Simulation summary

According to LDA, ordered ZnSe0.25Te0.75 (R3m) (remark: without LO-TO splitting) has a top zone-centre optical mode of 229 cm-1. According to SevenNet-l3i5 (machine-learned potential), L12 Ni3Cr (+2% [001] uniaxial strain, lateral dimensions fixed) (remark: without LO-TO splitting) has a top zone-centre optical mode of 276 cm-1. At the PBEsol level, HgLiRbSe2 (I-4m2) (remark: without LO-TO splitting) shows a top zone-centre optical mode of 286 cm-1. At the PET-OMAD-S (machine-learned potential) level, AlTi2W (P4_2/mmc) (remark: without LO-TO splitting) shows a top zone-centre optical mode of 322 cm-1.